Q: What does PBEsol on HSE06 geometries give for a substitutional Cl impurity at the O site paired with interstitial H in baddeleyite (zirconium dioxide) (charge +1, spin 1/2, on the O site with 3 Zr at a mean 2.09 Å, about C1 symmetry, nucleus: Cl with 3 Zr at 2.44 to 2.64 Å and 4 O at 2.65 to 2.81 Å, part of the defect, 2.44 Å from the atom with the most spin) (remark: this charge is never the stable one; the isotropic part lacks core polarization; in a test radical the isotropic part was over 25% off the all-electron value)?
A: The Fermi contact term for ³⁵Cl is -1.70 MHz and the ³⁵Cl dipolar hyperfine constant T (A∥ = a_iso + 2T) is 0.87 MHz.